First-principles data

compound; space group; system; theory; remark; electron affinity [eV]
Au2BrI; -; nanosheet; MS2; doubtful; 2.88
(110)-oriented ZnMg5O6 surface; P-4m2, No. 115; d_slab = 11.9 Å; PBEsol; -; 3.17
(001)-oriented scheelite scandium orthovanadate surface; -; d_slab = 10.5 Å; HISS; -; 4.78
(11-20)-oriented InBaLiCl6 surface; P312, No. 149; d_slab = 9.9 Å; PBEsol; -; 4.15
(010)-oriented SnAg2Se2Te surface; Cmc21, No. 36; d_slab = 11.3 Å; r2SCAN; -; 4.56
zinc tetracyanidoborate; P-3m1, No. 164; nanosheet, 1-layer; rev-vdW-DF2; -; 4.70
CuZnAs; P63mc; (11-20) surface, 8.2 Å film; PBEsol; -; 4.35
(001)-oriented HgCdTe2 surface; Pnma, No. 62; d_slab = 18.0 Å; HSE06; -; 3.78